DFT results

Crystal  Symmetry  System  Theory  Remark  Result
ScGa2Al3N6  P3m1  neutral point defect v_N (site 2 of 6), 36-site supercell  DFT (PBEsol)  -  net μ_spin per cell 1 μ_B; maximum atom-resolved spin moment 0.103 μ_B
Mg4HfSnO8  F-43m  neutral Li interstitial, 28-atom cell  r2SCAN+rVV10  doubtful  net μ_spin per cell 0.111 μ_B; maximum atom-resolved spin moment 0.028 μ_B
rhombohedral LaAlO3  R-3c  Zn substituting for Al, 1 in 14  r2SCAN meta-GGA  -  net μ_spin per cell 1 μ_B; maximum atom-resolved spin moment 0.124 μ_B
NpOSe  P4/nmm  As substituting for Se, 1 in 8  HSE06 hybrid DFT  -  net μ_spin per cell 23.25 μ_B; maximum atom-resolved spin moment 2.845 μ_B
CaAg2GeF8  Cmmm  neutral point defect Ge_Ag, 24-site supercell  MS2  -  net μ_spin per cell 1 μ_B; maximum atom-resolved spin moment 0.345 μ_B
CdZn7S7Se  P3m1  point defect Sb_Se, substituted fraction x = 1/4  DFT (PBEsol)  doubtful: the moment doesn't fit the electron count, so bands are partly filled on this k-mesh  net μ_spin per cell 0.556 μ_B; maximum atom-resolved spin moment 0.135 μ_B
Rb4CuSi2O7  P-1  neutral point defect v_Rb (11-fold site), 28-site supercell  HLE16  -  net μ_spin per cell 1.001 μ_B; maximum atom-resolved spin moment 0.221 μ_B
LaAlB2O6  R-3  point defect Ti_La, substituted fraction x = 1/4  PBEsol+SOC  -  net μ_spin per cell 0.999 μ_B; maximum atom-resolved spin moment 0.909 μ_B; largest magnitude of the atomic orbital moment μL 0.399 μ_B
Ba3InSe4Br  Fmmm  point defect Cl_Se, substituted fraction x = 1/16  r2SCAN meta-GGA  -  net μ_spin per cell 1 μ_B; maximum atom-resolved spin moment 0.239 μ_B
MgMnBi2S4Cl2  C2/m  neutral point defect v_S (4-fold site), 30-site supercell  r2SCAN meta-GGA  not the ground state  net μ_spin per cell 15 μ_B; maximum atom-resolved spin moment 4.432 μ_B
α-cristobalite GeO2  -  point defect Fe_Ge, substituted fraction x = 1/8  r2SCAN+rVV10  -  net μ_spin per cell 4 μ_B; maximum atom-resolved spin moment 3.073 μ_B
Cr3Mn3O8  C2/m  neutral O vacancy (site 2 of 3), 28-atom cell  r2SCAN+rVV10  not the ground state  net μ_spin per cell 46 μ_B; maximum atom-resolved spin moment 4.221 μ_B
Ba2ZnO3  C2/c  point defect C_O (site 1 of 4), substituted fraction x = 1/12  DFT (PBEsol)  -  net μ_spin per cell 2 μ_B; maximum atom-resolved spin moment 0.945 μ_B
monoclinic ZnWO4  -  point defect Ag_Zn, substituted fraction x = 1/4  r2SCAN+D3(BJ)  -  net μ_spin per cell 1 μ_B; maximum atom-resolved spin moment 0.494 μ_B
Bi2Al4O9  Pbam  point defect As_O (site 3 of 4), substituted fraction x = 1/18  MS0  -  net μ_spin per cell 0.999 μ_B; maximum atom-resolved spin moment 0.361 μ_B
2H-CuAlO2  P63/mmc  point defect Ti_Al, substituted fraction x = 1/18  DFT-LDA  doubtful  net μ_spin per cell 0.000 μ_B; maximum atom-resolved spin moment 0.000 μ_B